| Compound | Space group | Case | Theory | Result |
|---|---|---|---|---|
| monoclinic Mn₂GeBr₆ | C2/m | - | HSE06 | largest local magnetic moment (spin contribution) 4.563 μ_B |
| trigonal InCuRbF₆ | P312 | - | rev-vdW-DF2 | largest local magnetic moment (spin contribution) 0.741 μ_B |
| monoclinic Ir₂Fe | C2/m | UUD spin structure | GGA-PBEsol | largest local magnetic moment (spin contribution) 2.158 μ_B; energy relative to the FM-initialized state -20.35 meV per Fe atom; density of electronic states g(E) within roughly 0.4 eV on either side of the Fermi level 1.124 states/eV per atom; near-EF spin polarization 3.03 % |
| rhombohedral ZrNiO₃ | R-3 | - | GGA-PBEsol | largest local magnetic moment (spin contribution) 1.559 μ_B |
| Cs2MnF6 | P-3m1 | -2% biaxial strain in the (0001) plane | vdW-DF-cx | largest local magnetic moment (spin contribution) 2.613 μ_B |
| hexagonal NpCl₃ | P6₃/m | +1% strain applied along the [0001] axis | AM05+U | largest local magnetic moment (spin contribution) 4.043 μ_B; energy relative to the unstrained structure 0.344 meV per atom; uniaxial stress (tension positive) 0.454 GPa |
| U3ReO12 | Im-3m | - | GGA-PBEsol | largest local magnetic moment (spin contribution) 0.273 μ_B |
| TaRuPt4 | F-43m | - | GGA-PBEsol | largest local magnetic moment (spin contribution) 1.081 μ_B; polycrystalline Poisson's ratio ν (Hill average) 0.309; longitudinal wave speed cL in a polycrystal 4.826 km s⁻¹; vt (polycrystal) 2.538 km s⁻¹; elastic Debye temperature θD 336.6 K |